Simulation summary

## cinnabar (HgS) (space group P3221), Sb on S's site
r²SCAN+rVV10, against HSE06's band edges results
donor ionisation energy (E_C − E_D): 1.67 eV
acceptor charge transition level referenced to the VBM: 1.12 eV
deepest defect transition level, from the nearer of the VBM and CBM: 1.09 eV

## BiNbO4 (space group Pnna), point defect Na_Bi
r²SCAN, against HSE06's band edges results
donor ionisation energy (E_C − E_D): 3.38 eV
acceptor charge transition level referenced to the VBM: 0.97 eV
deepest defect transition level, from the nearer of the VBM and CBM: 0.97 eV

## Be2SnSiAs4 (space group I-4), point defect As_Sn
r²SCAN, against HSE06's band edges results
donor ionisation energy (E_C − E_D): 0.57 eV
deepest defect transition level, from the nearer of the VBM and CBM: 0.57 eV
defect PL peak position: 0.63 eV
classical energy barrier to non-radiative capture at the defect: 0.90 eV

## MgCd3Te4 (space group P-43m), Ge on Te's site
r²SCAN+rVV10, against HSE06's band edges results
donor ionisation energy (E_C − E_D): 1.71 eV
acceptor charge transition level referenced to the VBM: 0.91 eV
deepest defect transition level, from the nearer of the VBM and CBM: 0.91 eV
defect PL peak position: 0.74 eV
classical energy barrier to non-radiative capture at the defect: 0.41 eV